DFT results

| formula | space group | functional | configurational energy (Pm ordering taken as zero) [meV atom⁻¹] |
|---|---|---|---|
| RhNiSi3Ge | Cm | PBEsol | 6.290 |